DFT results

Q: What does rev-vdW-DF2 give for an ordered monolayer of the aminosilane C14H16F17NSi (O-H* + R-SiMe2(NMe2) → O-SiMe2R* + HNMe2, R = 1H,1H,2H,2H-perfluorodecyl) on hydroxylated α-Al2O3(0001), with 15.3 bridging OH per nm² (2.04 molecules per nm², 2 per cell) (remark: this kind of calculation missed its lab check; such tilts were far too large)?
A: The mean tilt angle θ of the tails relative to the surface normal is 53.5 °.

Task: estimate the rev-vdW-DF2 result for an ordered monolayer of the phosphonic acid C10H6F17O3P (R-PO(OH)2 → RPO3* + H2, R = 1H,1H,2H,2H-perfluorodecyl) on clean (100) facet of TiN (3.2 molecules per nm², 2 per cell) (remark: this kind of calculation missed its lab check; such tilts were far too large).
Answer: mean tilt angle θ of the tails relative to the surface normal 33 °